Computed values

[r2SCAN] Zn3Ni8MnN3 (Pmma): volumetric mass density = 8.02 g/cm3, signed distance to the hull of all other phases (positive above) = 33 meV atom⁻¹, crystal binding energy relative to isolated atoms = 4.15 eV atom⁻¹, density of states at the Fermi level = 0.47 per eV per atom
[r²SCAN+rVV10] AcAt3 (P63/m): magnetic moment = 0.00 μB per atom
[r2SCAN] SnMg7Sc2 (P4/mmm): volume per atom = 22.7 Å^3/atom
[GW (G0W0@r²SCAN)] BeRb2SiO4 (P63mc): calculated band gap = 6.68 eV
[r2SCAN] Ba3Cu2ScInO5Te2 (Cmcm), (151) surface: work function = 3.27 eV
[r²SCAN+rVV10] Pt2CsTe3(1 0 1) (Pmmn): work function = 3.99 eV
[r2SCAN] Cu8MgSc3 (P3m1): volume per atom = 14.5 Å^3/atom
[r2SCAN] La3NdNi4 (P3m1): formation energy per atom = -0.24 eV atom⁻¹
[r2SCAN] FeNbGe2 (Pbam): volumetric mass density = 8.31 g/cm3, signed distance to the hull of all other phases (positive above) = 55 meV atom⁻¹, crystal binding energy relative to isolated atoms = 4.94 eV atom⁻¹, density of states at the Fermi level = 0.44 per eV per atom
[r²SCAN+rVV10] Tl2ThTe3 (P21/m): bulk modulus B = 27 GPa
[r2SCAN] Ti3SrO7 (P21/m): EST (hole) = 0.64 eV, hole polaron level above the VBM = 1.82 eV
[HSE06] ReTa3In4CuBi7O28 (P1): magnetic moment = 0.00 μB per atom
[rev-vdW-DF2] AlGa3Nd4Sr4O16 (C2): volume per atom = 13.1 Å^3/atom
[r²SCAN+U+rVV10] HfCoLa2O6 (P21/c): rigidity modulus = 67 GPa, Young's modulus of elasticity = 178 GPa
[r2SCAN] Ti7C6 (P-1), (11-4) surface: surface formation energy = 1.97 J m⁻²
[r2SCAN] CsAsSe2 (P21/c): rigidity modulus = 8 GPa, Young's modulus of elasticity = 21 GPa
[r2SCAN] Zr16Mg7Sc8Ba2C19 (P-3m1): volume per atom = 17.7 Å^3/atom
[r²SCAN with independent particles and HSE06's gap] Sr4Li4Sb3As (Pm), gap: HSE06, wavelength: 589, thickness: 500: variation of the optical absorption onset with polarisation = 0.43 eV, abs. coeff. (589 nm) = 3.92 per μm, maximum theoretical power conversion efficiency (PCE) of a solar absorber layer 500 nm thick = 19.5 %, independent-particle electronic dielectric constant = 8.36
[r2SCAN] rock-salt terbium phosphide: formation energy per atom = -1.87 eV atom⁻¹
[G0W0@r²SCAN] silicon carbide (P42/mnm): calculated G0W0+SOC direct band gap = 4.18 eV, calculated offset of the smallest direct gap above the band gap in G0W0 with SOC = 0.89 eV
[r2SCAN] Ir2Ru3V (Cmcm): volume per atom = 13.6 Å^3/atom
[r2SCAN] CdCu2GeSe2S2 (C2): energy cost of the most favourable interchange of two atoms of different species = 0.32 eV
[r2SCAN] MoZnTeO6 (P21212): rigidity modulus = 31 GPa, Young's modulus of elasticity = 78 GPa
[r²SCAN+rVV10] CrMgCa2N4 (I-4): volume per atom = 13.3 Å^3/atom